Compound & Space group & Theory & Result \\
\hline
hcp Sc & P63/mmc & r2SCAN+rVV10 & magnetization M 0.68 μB per atom \\
orthorhombic SrRhSn$_4$(130) slab & Cmcm & RPBE & E$_{surf}$ 0.42 J/m² \\
tetragonal TiGaAl$_2$ & I4/mmm & r²SCAN & formation energy -0.44 eV atom⁻¹ \\
monoclinic Zn$_3$Al$_{24}$O$_{40}$ & Cm & r²SCAN & formation energy -3.05 eV atom⁻¹ \\